Crystal & Space group & Case & Method & Remark & Result \\
\hline
Gd3Co2Zn & P4/mmm & - & PBEsol & doubtful & C13 53.64 GPa; C33 114.6 GPa; C44 28.74 GPa; highest spin moment of any atom 7.099 Bohr magnetons; Hill-averaged Poisson ratio 0.315; polycrystalline longitudinal elastic wave velocity v$_l$ 3.606 km s⁻¹ \\
MnO$_6$WZn$_2$ & P1 & up-up-down spin configuration & PBEsol & - & magnetic moment per atom 0.17 μB per atom \\
Ag$_2$Cu$_5$ & I4/mmm & Immm starting geometry & r2SCAN & doubtful & unit-cell edge length c 23.46 Å \\
Sc5AgS8 & F-43m & +1% biaxial strain in the (111) plane, other dimensions held & PBEsol & - & E(ε) − E(0) 2.084 meV per atom; direction-averaged in-plane stress σ$_{ip}$ (positive for tension) 1.675 GPa \\
Ge$_4$Ni$_6$SiSn & P6/mmm & - & PBEsol & doubtful & density of states N(E) averaged over approximately E$_F$ ± 0.4 eV 0.572 states/eV per atom \\
Hf$_5$S$_6$Te$_4$ & P3m1 & under biaxial strain of +0.75% in the (0001) plane & r2SCAN+D3(BJ) & - & cell parameter a 3.777 Å; unit-cell edge length c 31.24 Å; theoretical density 6.862 g/cm3; avg. NN distance r$_{NN}$ 2.632 Å; min. Hf–1NN distance 2.531 Å; longest center-to-vertex distance in the Hf coordination polyhedron 2.571 Å \\
Ba$_3$Mg$_4$Na & P4/mmm & - & PBEsol & - & density of states N(E) averaged over approximately E$_F$ ± 0.2 eV 0.863 states/eV per atom \\
IrSn & P2$_1$/c & - & PBEsol & - & cell parameter a 5.081 Å; b 5.068 Å; unit-cell edge length c 6.124 Å; theoretical density 14.86 g/cm3; avg. NN distance r$_{NN}$ 2.687 Å; interaxial angle β in the conventional cell 118.2 ° \\
Sr4SbAsBr2 & P2_1/m, no. 11 & - & HSE06 & - & theoretical density 4.125 g/cm3; avg. NN distance r$_{NN}$ 3.168 Å; cell parameter a 9.203 Å; b 4.665 Å; unit-cell edge length c 13.26 Å; interaxial angle β in the conventional cell 91.39 ° \\
As$_2$Cd & I4$_1$22 & under biaxial strain of +1.6% in the (100) plane & HSE06 & - & calculated minimum vertical band gap 1.435 eV; E(ε) − E(0) 2.126 meV per atom; direction-averaged in-plane stress σ$_{ip}$ (positive for tension) 0.927 GPa \\
BrCdCl$_2$Rb & P4/mmm & - & BLYP & - & bulk modulus 26 GPa \\
F$_6$NbTi & Fm$\bar{3}$m & - & LDA & - & calculated energy band gap 0.00 eV \\
MgO$_5$V$_2$ & Cmcm & - & PBEsol & - & calculated energy band gap 0.55 eV \\
Sc5Hf3As8 & R-3m & - & SevenNet-l3i5 (machine-learned potential) & - & atomic volume 20.3 Å3/atom \\
Li$_2$NaO$_6$Rh$_3$ & R$\bar{3}$ & - & PBEsol+DMFT & - & largest lasting magnetic moment of any d shell in the paramagnetic regime 0.034 Bohr magnetons; maximum short-time (τ = 0) d-shell moment 0.985 Bohr magnetons \\
GeRu & P6/mmm & - & HSEsol & - & atomic volume 16.0 Å3/atom \\